{"compound": "NiTe2Ti", "space_group": "P-3m1", "method": "r²SCAN+rVV10", "atomic volume [Å^3/atom]": 20.2}
{"compound": "Co3Fe8H2O16", "space_group": "Cm", "method": "r²SCAN+U", "bulk modulus [GPa]": 149}
{"compound": "Fe4O5", "space_group": "Cmcm", "method": "r²SCAN+U", "ρ_calc [g/cm3]": 5.58, "signed distance to the hull of all other phases (positive above) [meV/atom]": 68}
{"compound": "BaLa2O12Re4", "space_group": "Pm", "method": "HSE", "computed E_gap [eV]": 2.34}
{"compound": "MgN2W", "space_group": "P6_3/mmc", "method": "the RPA on the bulk modulus (on r²SCAN's orbitals)", "random phase approximation (RPA) bulk modulus B [GPa]": 274}
{"compound": "Mg5Mo2O8", "space_group": "P-3", "method": "r²SCAN+U", "bulk modulus [GPa]": 166}
{"compound": "Fe2O7V2", "space_group": "C2/c", "method": "r²SCAN+U", "ρ_calc [g/cm3]": 3.61, "signed distance to the hull of all other phases (positive above) [meV/atom]": 23}
{"compound": "BeMg2N6Si3", "space_group": "P1", "method": "G0W0 from r²SCAN", "computed difference between the direct and fundamental G0W0 band gaps without excitonic effects [eV]": 0.24}